Simulation summary

triclinic strontium lead titanium oxide (SrPbTi2O6) [P-1], Li_{i}×, 40-atom simulation cell by hybrid DFT (HSE06) => computed largest energy gap near the Fermi level 3.451 eV, computed energy gap between occupied and unoccupied states 0.000 eV; vs lab value: Pb0.5Sr0.5TiO3 (alloy): optical gap 3.55 eV (film)